Simulation summary

| formula | space group | case | functional | remark | activation energy of diffusion at a fixed vacancy concentration [eV] |
|---|---|---|---|---|---|
| hexagonal molybdenum phosphide | P-6m2, no. 187 | vacancy-mediated migration of Pt, P-site substitutional–vacancy pair, vacancy also on the P site | PBEsol on r2SCAN geometries | the same calculation in r2SCAN missed its lab check | 1.57 |
| cubic intermetallic RuTi | Pm-3m, no. 221 | vacancy-mediated migration of Ga, Ru-site substitutional–vacancy pair, vacancy also on the Ru site | r2SCAN | this method missed its lab check; an upper bound | 4.19 |